Simulation summary

tetragonal TiNbVBi (I4/mmm, no. 139)
functional: LDA
N(E) within ~0.2 eV of EF: 0.814 states/eV per atom